Compound, Symmetry, Case, Functional, Remark, Formation energy [eV per atom], experimental value
InGa2P2Sb, "Cm, No. 8", -, DFT-r2SCAN, -, -0.3, -
In-Ga-Sn compound In3Ga2Sn2, "C2/m, No. 12", -, r²SCAN+SOC, -, 0.1, -
BaNiGe, Cmce, -, optPBE-vdW, doubtful: it includes the strain energy of another functional's geometry, -0.5, -
magnesium vanadium chloride (MgV2Cl6), "C2/m, No. 12", "isolated sheet, number of layers: 1", DFT (LDA), not the ground state; doubtful: it includes the strain energy of another functional's geometry, -1.6, -
V-Al compound V4Al3, "I4/mmm, No. 139", -, DFT-HSE06, doubtful: it includes the strain energy of another functional's geometry, -0.3, -
cubic Sc2O3, "Ia-3, No. 206", -, DFT (LDA), doubtful: it includes the strain energy of another functional's geometry, -3.9, "formation enthalpy -455.4 kcal/mol, or -3.95 eV/atom (298 K)"
Ba-Sr compound Ba3Sr, "P-6m2, No. 187", -, rev-vdW-DF2, doubtful: it includes the strain energy of another functional's geometry, 0.0, -
BaGa2B2O7, "R32, No. 155", -, DFT-PBEsol, -, -2.4, -
Nb6Mo5Pt, Immm, -, DFT-r2SCAN, -, -0.2, -
zirconium nitride (Zr3N2), "R3m, No. 160", -, DFT (LDA), doubtful: it includes the strain energy of another functional's geometry, -1.7, -
molybdenum platinum carbide (Mo2PtC), "P-3m1, No. 164", -, PET-OMAD-S (machine-learned potential), -, -0.2, -
In3SbTe2, "Immm, No. 71", -, SCAN+rVV10, doubtful: it includes the strain energy of another functional's geometry, -0.3, -